Simulation summary

Calculations on Pd9NiAg2 (P4/mmm) (-1% biaxial strain in the (001) plane) with MACE-MPA-0 (machine-learned potential) yield a cell volume per atom of 15.4 Å^3/atom.
Calculations on TiPt3Ag2 (Cmmm) with DFT-PBEsol yield a bulk modulus B0 of 204 GPa.
Calculations on Ga2Al2AsSb3 (Pmm2, no. 25) (Pm ordering) with DFT (r2SCAN) yield an energy relative to the Pmm2 ordering of 1.289 meV per atom.
With r²SCAN+D3(BJ), we obtain for TaTi2S2Se4 (Cm) (-1.5% biaxial strain in the (001) plane) a maximum distance from Ta to its first-shell neighbors of 2.581 Å and a perpendicular strain ε⊥ along the (001) normal of 0.762 %.
With DFT-PBEsol, we obtain for Bi2FeScO6 (P4/mmm, no. 123) a magnetization M of 0.19 μB/atom.
With DFT (LDA), we obtain for Au3InBi (P3m1) (+3% biaxial strain in the (0001) plane) an electronic density of states near the Fermi level (within about 0.2 eV) of 0.353 states/eV per atom.
With DD-RSH-CAM, we obtain for B2S2O9 (C2, no. 5) (P = 3 GPa) a calculated Eg (direct) of 12.73 eV.
With rVV10, we obtain for AgH4C2N3Se2 (P21/c, no. 14) an average distance from the Se site to its first coordination shell of 1.873 Å.
With AM05, we obtain for Au6Cu5 (Immm, no. 71) an electronic density of states near the Fermi level (within about 0.4 eV) of 0.287 states/eV per atom.
Calculations on Mg2HfSbO6 (R3, no. 146) with SevenNet-0 (machine-learned potential) yield an arithmetic mean of the Voigt and Reuss shear moduli of 63.08 GPa, an E_VRH of 164.3 GPa, an elastic constant C11 of 243.5 GPa, an elastic constant C12 of 113.3 GPa, an elastic constant C13 of 93.99 GPa and an elastic constant C33 of 178.6 GPa.
With DFT-PBEsol, we obtain for K4CdZnSn2 (C2/m, no. 12) a ρ of 3.380 g cm⁻³, an average nearest-neighbour interatomic distance of 3.148 Å, a unit-cell parameter a of 8.331 Å, a length of lattice vector b of 10.77 Å, a c of 6.262 Å and an angle between the a and c axes of the conventional cell of 91.21 °.
With TM, we obtain for C2HgN2Se2 (C2/m, no. 12) a hole effective mass (harmonic mean over directions) of 1.166 mₑ.